Calculated properties

At the PBEsol+D3 level, Ga4AlN3P2 (100) (C2) (11.5-Å-thick slab) shows an ionization energy of 5.37 eV.

According to HSE06, Al3B2As5 (100) (I-4m2) (7.4-Å-thick slab) has an ionization energy of 5.18 eV.

According to rVV10, an ultrathin sheet of ordered W0.5Mo0.5S2 (Cmm2) (3 monolayers) has an ionization energy of 5.45 eV.

At the TASK level, an ultrathin sheet of AuGaTe2 (gold gallium telluride) (Ibam) (thickness 1 layer) shows an ionization energy of 5.49 eV.